First-principles data

Crystal, System, Theory, Remark, Average length of the bonds undergoing the stretching vibration [Å]
hydroxylated (-111) face of monoclinic-phase HfO2 with singly coordinated OH at 2.3 nm⁻² and bridging OH at 2.3 nm⁻², "band of the Hf-Cl stretch of Cl bonded to Hf (one mode per cell) at the reacting site before the step (O)2HfCl2* + H2O → (O)2HfCl(OH)* + HCl (earlier: HfCl4 binds at O-H and loses Cl as HCl, then the grafted group loses Cl as HCl to another O-H), 1.3 nm² cell", PBEsol, -, 2.340
Cl-covered Si(001)-2×1, "band of the Ge-Cl stretch of Cl bonded to Ge (one mode per cell) at the reacting site before the step GeH4(g) + Cl* → GeH3* + HCl(g) (at a surface Ge atom next to Si), 2.4 nm² cell", rev-vdW-DF2, -, 2.183
"SiO2(101) (α-cristobalite, 4.9 single silanols/nm²)", "band of the O-H stretch of weakly hydrogen-bonded OH bonded to Si (one mode per cell) at the reacting site after the step O-H* + HfCp(NMe2)3 → O-Hf(C5H5)(NMe2)2* + HNMe2, 1.6 nm² cell", PBEsol, the product may have lower forms, 0.980
β-Si3N4(0001) with 6.0 NH2 and 6.0 NH per nm², "band of the symmetric N-H stretch of NH2 bonded to Hf and Si (one mode per cell) at the reacting site after the step N-H* + Hf(NEtMe)4 → N-Hf(NEtMe)3* + HNEtMe, 1.5 nm² cell", PBEsol, the product may have lower forms, 1.028